Crystal	Space group	System	Functional	Remark	E_ads(dissociated H₂, adjacent fragments, RPBE) [eV]
ThPd₂Ge₂	I4/mmm, #139	(103) slab	RPBE	-	0.31
Mn₃InC	Pm3̄m, #221	(100) slab	RPBE	on the Mn2C side of (100), nearest to Mn	0.12